{"formula": "U2Ni12P7", "sg": "P-6", "xc": "DFT (PBEsol)", "density of states within about 0.4 eV of the Fermi level [states/eV per atom]": 1.022, "largest spin moment on one atom [μB]": 1.521}
{"formula": "Ga3SiCPN2", "sg": "Pm", "xc": "DFT (r2SCAN)", "mean electron mass [m_e]": 0.25}